Calculated properties

DFT (PBEsol) predicts that ordered CdS0.6Se0.2Te0.2 in Imm2 has a calculated lowest direct band-gap energy E_dir of 0.447 eV.